Within r²SCAN+rVV10, Ba2TiSe4 (Pnma) is found to have an n-type DOS effective mass of 1.2 m0, an effective density of states for electrons at T = 300 K of 3.5e+19 cm⁻³, a ΔE to next CB of 0.06 eV, an effective hole mass of 0.88 m0, a valence-band density-of-states effective mass of 1.1 m0 and a valence band effective density of states N_v at 300 K of 3e+19 cm⁻³.

Within r2SCAN meta-GGA, Ca₂ScAlS₅ (#36) is found to have an n-type DOS effective mass of 0.79 m0, an effective density of states for electrons at T = 300 K of 1.8e+19 cm⁻³, a ΔE to next CB of 0.38 eV, an effective hole mass of 1.7 m0, a valence-band density-of-states effective mass of 2.0 m0 and a valence band effective density of states N_v at 300 K of 7.2e+19 cm⁻³.

AcMn₂SnO₆ (#1) was studied in r²SCAN+U, where its n-type DOS effective mass equals 7.5 m0, its effective density of states for electrons at T = 300 K equals 5.1e+20 cm⁻³, its energy of the next same-spin conduction band above the lowest conduction band equals 1.40 eV, its effective hole mass equals 6.9 m0, its valence-band density-of-states effective mass equals 9.1 m0 and its valence band effective density of states N_v at 300 K equals 6.9e+20 cm⁻³.

Within r2SCAN meta-GGA, Cs₂LaAcO₄ (#10) is found to have an n-type DOS effective mass of 0.61 m0, an effective density of states for electrons at T = 300 K of 1.2e+19 cm⁻³, a ΔE to next CB of 0.15 eV, an effective hole mass of 1.3 m0, a valence-band density-of-states effective mass of 2.1 m0 and a valence band effective density of states N_v at 300 K of 7.5e+19 cm⁻³.

C₁₉H₁₅F₃N₂ (#2) was studied in r²SCAN+rVV10, where its n-type DOS effective mass equals 5.7 m0, its effective density of states for electrons at T = 300 K equals 3.4e+20 cm⁻³, its ΔE to next CB equals 0.01 eV, its effective hole mass equals 8.5 m0, its valence-band density-of-states effective mass equals 6.7 m0 and its valence band effective density of states N_v at 300 K equals 4.4e+20 cm⁻³.

Rb2Sn2SbAs (P3m1) was studied in r²SCAN+rVV10, where its n-type DOS effective mass equals 0.23 m0, its effective density of states for electrons at T = 300 K equals 2.8e+18 cm⁻³, its ΔE to next CB equals 1.11 eV, its effective hole mass equals 0.37 m0, its valence-band density-of-states effective mass equals 1.2 m0 and its valence band effective density of states N_v at 300 K equals 3.1e+19 cm⁻³.

Within r²SCAN+U, RbMnCl2F (P4/mmm) is found to have an n-type DOS effective mass of 0.44 m0, an effective density of states for electrons at T = 300 K of 7.3e+18 cm⁻³, an energy of the next same-spin conduction band above the lowest conduction band of 0.21 eV, an effective hole mass of 4.6 m0, a valence-band density-of-states effective mass of 13 m0 and a valence band effective density of states N_v at 300 K of 1.2e+21 cm⁻³.

Y₂AlVO₆ (#14) was studied in r²SCAN+U, where its n-type DOS effective mass equals 18 m0, its effective density of states for electrons at T = 300 K equals 1.9e+21 cm⁻³, its energy of the next same-spin conduction band above the lowest conduction band equals 0.00 eV, its effective hole mass equals 9.1 m0, its valence-band density-of-states effective mass equals 10 m0 and its valence band effective density of states N_v at 300 K equals 8.1e+20 cm⁻³.